Simulation summary

PET-MAD-S 1.6 (machine-learned potential) predicts that InGa2NSb2 in Cm has a shear modulus (Hill average) of 27.42 GPa, a Young's modulus (Hill average) of 71.66 GPa, a Poisson's ratio (Hill average) of 0.307, a longitudinal speed of sound in a polycrystal of 4.018 km/s, a transverse speed of sound in a polycrystal of 2.121 km/s and an elastic Debye temperature of 247.4 K.
PET-OMat-S (machine-learned potential) gives Zn4SSeTe2 in R3m a shear modulus (Hill average) of 24.33 GPa, a Young's modulus (Hill average) of 62.79 GPa, an elastic constant C11 of 86.69 GPa, an elastic constant C12 of 33.33 GPa, an elastic constant C13 of 27.66 GPa and an elastic constant C33 of 98.28 GPa.
PET-OMat-S (machine-learned potential) gives NiAgIn4 in P4/mmm a shear modulus (Hill average) of 25.52 GPa, a Young's modulus (Hill average) of 65.96 GPa, an elastic constant C11 of 90.25 GPa, an elastic constant C12 of 36.52 GPa, an elastic constant C13 of 37.78 GPa and an elastic constant C33 of 73.86 GPa.
PET-MAD-S 1.6 (machine-learned potential) predicts that NaInS in Cmcm has a shear modulus (Hill average) of 18.65 GPa, a Young's modulus (Hill average) of 46.71 GPa, a Poisson's ratio (Hill average) of 0.253, a longitudinal speed of sound in a polycrystal of 3.877 km/s, a transverse speed of sound in a polycrystal of 2.231 km/s and an elastic Debye temperature of 251.9 K.